| Crystal | Symmetry | Case | Method | Remark | Result |
|---|---|---|---|---|---|
| wurtzite GaN co-doped with Zn (25% of cation sites) and Si (25% of cation sites) | - | zero external stress, random alloy modelled by one Ga₂₄Zn₁₂Si₁₂N₄₈ SQS | r2SCAN+rVV10 | - | average Born effective charge of Ga perpendicular to the c axis 2.69 e; mean BEC of Ga along c 2.80 e; average Born effective charge of Zn perpendicular to the c axis 1.89 e; mean BEC of Zn along c 2.02 e; average Born effective charge of Si perpendicular to the c axis 3.17 e; mean BEC of Si along c 3.26 e |
| O-Hf3 dangling bond near the amorphous-HfO₂/monolayer-MoS₂ heterointerface | - | 2.0 Å into the amorphous HfO2 from interface 1, Fermi level at the VBM of monolayer MoS2, against H2 molecules | HSE06+D3(BJ) | one site in one model; the carrier is trapped on other atoms nearby; not checked against measurements | formation energy of the charge state 0 defect from the hydrogen-passivated site 2.48 eV |
| Si₂H₆* → 2 SiH₃* on F-precovered Mo(110) (10.7 F/nm²) | - | supercell area of 1.12 nm² | RPBE//rev-vdW-DF2 | the layer rearranges into a higher form than its reference, and a lower one may exist; an adsorbed state may be short-lived; it may split as it lands; the layer has a lower arrangement that the search missed; only an estimate, as no saddle converged; further bonds break past the saddle; the reactant is unbound in this method, so this means little | transition-state energy relative to the adsorbed reactant 0.85 eV |
| gas-phase reaction CH3CH(CH3)CHC(CH3)CH3 → CH3C(CH3)CHC(CH3)CH3 + H | - | - | a collision-limit estimate on ωB97M-V//PBE0-D3(BJ) with Lindemann falloff | not checked against measurements | log k upper limit (base 10, k in s⁻¹) at 300 °C and 100 Pa N₂ -15.1 |
| a-In-Ga-Zn-O (In:Ga:Zn = 1:4:1) containing an H_i defect | - | N = 174 atoms, sample 6 | HSE06 (relaxed in HSE06) + transition-state theory with r2SCAN prefactors | a learned potential made the glass; the activation energy is too high, to judge by measurements | lg(D / cm² s⁻¹) at 100 °C for q = +1 -21.0; lg(D / cm² s⁻¹) at 200 °C for q = +1 -16.7; lg(D / cm² s⁻¹) at 300 °C for q = +1 -14.0; lg(D / cm² s⁻¹) at 400 °C for q = +1 -12.0 |
| the reaction CH3CHCH* → CH3CCH* + H* on Al/Co-terminated CoAl(110) | - | - | r2SCAN+rVV10//rev-vdW-DF2 | the same calculation in rev-vdW-DF2 missed its lab check; the slab's lower magnetic state isn't used | transition-state energy relative to the adsorbed reactant 0.54 eV |
| an isolated pair of neutral O and P atoms | - | lowest electronic state found, classical scattering by the repulsive part of the potential, by centre-of-mass energy | scalar-relativistic Hartree-Fock | not checked against measurements | momentum-transfer cross section at 100 eV 2.04 Å²; momentum-transfer cross section at 300 eV 1.14 Å²; momentum-transfer cross section at 1000 eV 0.465 Å²; momentum-transfer cross section at 3000 eV 0.184 Å² |
| Ni(iPr-dad) adsorbed on Ni/Si-terminated NiSi(111) | - | iPr-dad: 1,4-diisopropyl-1,4-diazabutadiene | RPBE//rev-vdW-DF2 | the same calculation in rev-vdW-DF2 missed its lab check | ΔE_f [Ni(s), CH₄(g), NH₃(g), H₂(g) reference] 8.16 eV |
| amorphous 2:3:1 indium-gallium-zinc oxide | - | O atom (bonded to 1 In, 1 Ga and 2 Zn; to 1 In, 1 Ga and 1 Zn without the defect; 3.67 Å from the defect) at an O vacancy holding two H (charge 0; as two H on metals; the missing O was bonded to 2 In, 1 Ga and 1 Zn; nearest metals In at 1.8 Å, Ga at 2.1 Å, Zn at 2.4 Å, In at 2.4 Å and In at 3.4 Å) | r2SCAN meta-GGA | such values missed their lab check; a learned potential made the glass | ¹⁷O quadrupolar coupling constant C_Q -4.45 MHz; electric-field-gradient (EFG) asymmetry η 0.69 |
| a-HfO₂ surface covered with fluorine at 6.7 atoms/nm² | - | inhibitor layer of aniline (bound by aniline → aniline*), 1.19 nm² slab cell, inhibitor loading 0.8 molecules/nm² | transition-state theory on HSE06-D3(BJ)//r2SCAN+rVV10 | r2SCAN+rVV10 missed its lab check on layers' densities and losses; one patch of a glass that a learned potential made; the slab has a lower form | log10 of the rate constant for non-dissociative desorption in s⁻¹ at 150 °C -0.3; log10 of the rate constant for non-dissociative desorption in s⁻¹ at 250 °C 3.1; log10 of the rate constant for non-dissociative desorption in s⁻¹ at 350 °C 5.4; log10 of the rate constant for non-dissociative desorption in s⁻¹ at 450 °C 7.1 |
| aqueous cleavage of the In-O bond of In(OH)2(H2O)-OSn(OH)3 (a cluster model of an oxide of In, Ga, Zn or Sn, such as IGZO or ITO) by oxalic acid | - | pathway with the entering group first bound to the metal, at 1 M etchant with 3 more explicit waters | r2SCAN-D4/SMD//B3LYP-D4 | this method missed its lab check; the metal has fewer neighbors than in many solids, so may react far more easily than its film; the metal may hold too few waters; ωB97M-V's barriers on metals are below measured ones; forms with a further bridge, which can be much lower, were left out | ΔG‡ at 25 °C (maximum rise in G from the reactants or any prior minimum) 58.2 kJ/mol; common logarithm of the transition-state theory (TST) rate per bond per second in 1 molar etchant at 25 °C 2.6 |
| gaseous YH(OMe)2 | - | name: hydridodimethoxoyttrium | CCSD(T)//ωB97X-D3(BJ) | not checked against measurements | vertical ionisation energy (VIE) 8.89 eV; AIE (cation rearranges) 7.37 eV; vertical electron affinity (VEA) 0.26 eV; adiabatic electron affinity 0.57 eV; negative-ion vertical detachment energy 0.74 eV |
| the reaction SiH3F* → SiH3* + F* on Mo/Si-terminated tetragonal MoSi2(110) | - | - | r2SCAN+rVV10//rev-vdW-DF2 | the same calculation in rev-vdW-DF2 missed its lab check; it probably has a faster way to split | transition-state energy relative to the adsorbed reactant 0.75 eV; transition-state level on the energy profile, with the gas-phase reactant as zero -0.75 eV |
| O₆Pb₂TiZr | R3m, rhombohedral | tungsten in an interstitial position | HSE06 hybrid DFT | a lower state may be missing; a further charge may be stable; this method missed its lab check | highest stable charge state 6 e; q_min (lowest stable charge state) -2 e |
| amorphous Ga-Zn-O with Ga:Zn = 2:1 | - | H atom (of a hydroxyl; nearest O at 0.983 and 2.01 Å; its O has Ga at 1.94 Å (which has 5 O), Ga at 2.01 Å (5 O)) at interstitial H (charge +1; as a hydroxyl; nearest metals Ga at 2.4 Å, Ga at 2.5 Å, Zn at 2.8 Å, Zn at 2.9 Å and Zn at 3.3 Å) | HSE06 on r2SCAN geometries | such values missed their lab check, which had only other elements; a learned potential made the glass; includes a lasting rearrangement of the glass | ²H quadrupole coupling C_Q (eQV_zz/h) 0.242 MHz; electric-field-gradient (EFG) asymmetry η 0.07 |
| wurtzite-structure GaN with 16.7% of its cation sites occupied by Gd | - | (0001) layer biaxially strained by 0%, one Ga₄₀Gd₈N₄₈ quasirandom cell, no configurational averaging | r2SCAN meta-GGA | the same calculation in HSE06 missed its lab check; 4f levels left out | computed bandgap energy (counting any defect levels) 2.2 eV |
| Pca2₁ HfO₂ with 6.25% Al on cation sites, compensated by vacancies on 1.56% of O sites | - | (111) film, -2% biaxial strain, Hf₃₀Al₂O₆₃ SQS cell, homogeneous polarization switching with polar and spacer layers interchanged | DFT (PBEsol) | not checked against measurements; the polar phase is strongly distorted; the saddle didn't fully converge | energy barrier for polarization reversal 25.9 meV per formula unit |
| unsupported (100) nanosheet comprising 8 cationic layers of t-ZrO₂ (P42/nmc) | - | indices based on a 3.6 × 3.6 × 5.2 Å unit cell, 2×1 in-plane supercell, no adsorbates | r2SCAN+rVV10 | not checked against measurements; the film left that phase as it relaxed, and what it became depends on the search | surface excess energy per unit area relative to the parent crystal, averaged over both sides 1.582 J m⁻²; E_rel (reference: bulk monoclinic P21/c) 522.5 meV per cation; abs. face-to-face vacuum-level offset 0.00 eV |
| Tl₅Y₃ | Cmcm, orthorhombic | at the r2SCAN equilibrium geometry, lattice constants ordered b < a < c | r2SCAN + Boltzmann transport with a constant mean free path | not checked against measurements | orbital contribution to the transverse MR ratio (3-axis avg., B·λ = 100 T·nm) 4.8 %; orbital contribution to the transverse MR ratio (3-axis avg., B·λ = 1000 T·nm) 80 %; orbital contribution to the longitudinal magnetoresistance at Bλ = 100 T nm, averaged over x, y and z 2.0 %; orbital contribution to the longitudinal magnetoresistance at Bλ = 1000 T nm, averaged over x, y and z 24 % |
| gaseous Sc(OH)2 | - | name: dihydroxoscandium | ωB97X-D3(BJ) | - | charge on the Sc atom from Hirshfeld population analysis (HPA) 0.56 e; Hirshfeld partial charge of each hydroxide ligand -0.28 e; Sc Hirshfeld spin population 0.96; integrated spin density per hydroxyl ligand (Hirshfeld partitioning) 0.02 |
| Pca2₁ ZrO₂ with 3.12% Ca on cation sites, compensated by vacancies on 1.56% of O sites | - | (001) film, -2% biaxial strain, Zr₃₁CaO₆₃ SQS cell, homogeneous polarization switching via the tetragonal phase | r2SCAN meta-GGA | the same calculation in r2SCAN+rVV10 missed its lab check; real films switch at far lower fields | intrinsic coercive field from the maximum slope of the switching path, forward 8.0 MV/cm; intrinsic coercive field from the maximum slope of the switching path, backward 5.7 MV/cm |
| gaseous SeHMe | - | - | PBE0-D3(BJ) | - | dipole moment of the molecule, μ 1.36 D; HOMO energy, E_HOMO -6.49 eV; computed HOMO/LUMO gap, ΔE_H-L 6.06 eV; zero-point energy (ZPE) 117.0 kJ/mol; standard entropy S° at 298 K 268 J/(mol K); harmonic vibrational frequency of the most intense IR band 2428 cm⁻¹ |
| ZrO₂ in the tetragonal P42/nmc structure with Ga replacing 6.25% of the cations, charge-balanced by vacancies on 1.56% of the O sites | - | epitaxially strained to the (111) plane of the polar phase at 0% biaxial strain, in its own lowest-energy orientation, single Zr₃₀Ga₂O₆₃ SQS | r2SCAN meta-GGA | not checked against measurements | pseudocubic lattice parameter, shortest axis 5.082 Å; intermediate-length cell edge in the pseudocubic setting 5.089 Å; longest pseudocubic axis 5.231 Å |
| quartz (O₂Si) | P3₂21, trigonal | vacancy–carbon defect pair (Vac_{O}–C_{Si}), charge state -2 | r2SCAN meta-GGA | such values missed their lab check | initial-state shift in O 1s core-electron binding energy (ΔCEBE) from its perfect-crystal value, for a single atom 3.4 Å from the defect center -1.60 eV; initial-state shift in O 1s core-electron binding energy (ΔCEBE) from its perfect-crystal value, for a single atom 3.7 Å from the defect center -1.31 eV; initial-state shift in O 1s core-electron binding energy (ΔCEBE) from its perfect-crystal value, for a single atom 4.0 Å from the defect center -1.25 eV; initial-state shift in O 1s core-electron binding energy (ΔCEBE) from its perfect-crystal value, for a single atom 4.1 Å from the defect center -1.32 eV; initial-state shift in O 1s core-electron binding energy (ΔCEBE) from its perfect-crystal value, for a single atom 4.5 Å from the defect center -1.98 eV; initial-state shift in O 1s core-electron binding energy (ΔCEBE) from its perfect-crystal value, for a single atom 5.2 Å from the defect center -2.00 eV |